Computed values

With PBE, we obtain for Lu<sub>3</sub>Fe<sub>6</sub>Ni<sub>2</sub>Al (P6<sub>3</sub>/mmc, no. 194) a net moment of 0.9 μB/atom.

Calculations on filled skutterudite LaFe4As12 (Im-3) with PBE yield a net moment of 0.0 μB/atom. Experimentally, it has a saturation moment per atom of 0.0071 μB (filled skutterudite, polycrystal).

With LDA, we obtain for AuInCr<sub>4</sub>Te<sub>8</sub> (F-43m, no. 216) a net moment of 0.8 μB/atom.

With PBE, we obtain for TaNb<sub>2</sub>Ni<sub>3</sub> (Pmma, no. 51) a net moment of 0.0 μB/atom.

With PBEsol, we obtain for CaFe<sub>2</sub>O<sub>4</sub> (Cmcm, no. 63) (+2% uniaxial strain along [001]) a net moment of 1.1 μB/atom.

Calculations on NdVO3 (Pm-3m) (at 6 GPa) with r2SCAN+rVV10 yield a net moment of 1.0 μB/atom.

With PBE, we obtain for rock-salt CrN (Fm-3m) (remark: not the ground state) a net moment of 1.0 μB/atom.

With PBE+U, we obtain for Bi<sub>2</sub>Mn<sub>2</sub>Fe<sub>2</sub>O<sub>9</sub> (P2<sub>1</sub>/c, no. 14) a net moment of 0.0 μB/atom.

With PBEsol, we obtain for RhNiCu (P3m1, no. 156) (on the lattice of CoNiCu) a net moment of 0.3 μB/atom.

With WC, we obtain for FeSb (P6<sub>3</sub>/mmc, no. 194) a net moment of 0.6 μB/atom.

Calculations on VWSb2 (P-3m1) with r²SCAN yield a net moment of 0.5 μB/atom.

Calculations on CsLiCoF<sub>4</sub> (P4/mmm, no. 123) with LDA+U yield a net moment of 0.0 μB/atom.

Calculations on CoNi<sub>3</sub> (R-3m, no. 166) with r²SCAN yield a net moment of 1.0 μB/atom. In the lab, Co0.25Ni0.75 (alloy, Fm-3m) shows a saturation moment per atom of 0.89 μB.

With LDA, we obtain for V3ZrSe6Te2 (Pm) (on the lattice of Hf3ZrSe6Te2) a net moment of 0.3 μB/atom.

With PBE, we obtain for NaCoO<sub>2</sub> (Pmmn, no. 59) (remark: doubtful) a net moment of 0.2 μB/atom.

With HSE03, we obtain for Li<sub>2</sub>MnF<sub>6</sub> (P-31m, no. 162) a net moment of 0.3 μB/atom.